Task: estimate the HSE06 result for RbBaHgBi (F-43m).
Answer: calculated minimum direct band gap 1.40 eV

Q: What does HSE06 give for TlMgBr3 (thallium magnesium bromide) (#62)?
A: The calculated minimum direct band gap is 4.07 eV.

Q: What does HSE06 give for ThHfSe4 (thorium hafnium selenide) (#10)?
A: The calculated minimum direct band gap is 1.95 eV.

Task: estimate the HSE06 result for YAgTe2 (yttrium silver telluride) (#113).
Answer: calculated minimum direct band gap 1.48 eV